- Mo5B2P (I4/mcm), Ta_Mo (site 3 of 3), doped with 10% tantalum: SOGGA density of states within about 0.4 eV of the Fermi energy 0.623 states/eV per atom
- V2Co2Au (P4/mbm), neutral Co-on-Au antisite, 30-atom cell: DFT-r2SCAN (remark: doubtful: the cells may be in different spin or electronic states, so their differences needn't come from the stated change) density of states within about 0.4 eV of the Fermi energy 0.811 states/eV per atom, spin polarization near E_F -0.39 %, total magnetic moment per cell 0.857 μ_B, largest on-site spin moment 1.765 μ_B
- Cu8GaAl2 (P-1): vdW-DF3-opt2 density of states within about 0.4 eV of the Fermi energy 0.276 states/eV per atom
- CuPtSb (Cmce): DFT-r2SCAN density of states within about 0.4 eV of the Fermi energy 0.357 states/eV per atom
- Ca2Mg5As3N2 (I4/mmm): HSE12s density of states within about 0.4 eV of the Fermi energy 0.448 states/eV per atom
- barium gallium silicide BaGa3Si (I4mm), Si_Ga (q = 0) (4-fold site), 45-atom supercell: DFT-r2SCAN density of states within about 0.4 eV of the Fermi energy 0.253 states/eV per atom
- Au4CuInSn6 intermetallic (R3), Va_Au (q = 0) (site 4 of 4), 24-atom supercell: DFT-PBEsol density of states within about 0.4 eV of the Fermi energy 0.404 states/eV per atom
- Y5Si3 (P63/mcm), Al substituting for Si, 1 in 12: DFT-HSE06 density of states within about 0.4 eV of the Fermi energy 0.437 states/eV per atom
- Cu3Al intermetallic (P3m1): DFT-PBEsol density of states within about 0.4 eV of the Fermi energy 0.308 states/eV per atom
- tantalum vanadium nitride TaV3N3 (C2/m): BEEF-vdW density of states within about 0.4 eV of the Fermi energy 0.626 states/eV per atom
- hexagonal niobium diboride: WC density of states within about 0.4 eV of the Fermi energy 0.335 states/eV per atom
- Sc6SbAs3S2 (P-1), Va_As (q = 0) (site 1 of 2), 36-atom supercell: r2SCAN+SOC density of states within about 0.4 eV of the Fermi energy 0.383 states/eV per atom
- Ti2Ag intermetallic (I4/mmm), Y_Ti, 1 of 18 replaced: DFT-r2SCAN density of states within about 0.4 eV of the Fermi energy 0.674 states/eV per atom
- WPt6Ni intermetallic (P4/mmm), Al_Pt (next to 8 Pt and 4 W), 1 of 24 replaced: DFT-PBEsol density of states within about 0.4 eV of the Fermi energy 1.026 states/eV per atom, spin polarization near E_F -15.09 %, total magnetic moment per cell 2.472 μ_B, largest on-site spin moment 0.412 μ_B
- ZrMn4In intermetallic (F-43m), Hf_Zr, 1 of 4 replaced: DFT-HSE06 density of states within about 0.4 eV of the Fermi energy 0.418 states/eV per atom, spin polarization near E_F -35.09 %, total magnetic moment per cell 58.73 μ_B, largest on-site spin moment 4.164 μ_B
- La8SiSb5 (I-4), Va_La (q = 0) (9-fold site), 28-atom supercell: DFT-PBEsol density of states within about 0.4 eV of the Fermi energy 0.788 states/eV per atom